| crystal | symmetry | case | theory | electron affinity [eV] |
|---|---|---|---|---|
| tetragonal Cu1 In1 Se4 Sn1 | I-4 | (001)-oriented surface, top layer half a layer of Sn, then 2 Se, from the bulk band edges | r2SCAN+rVV10 | 4.52 |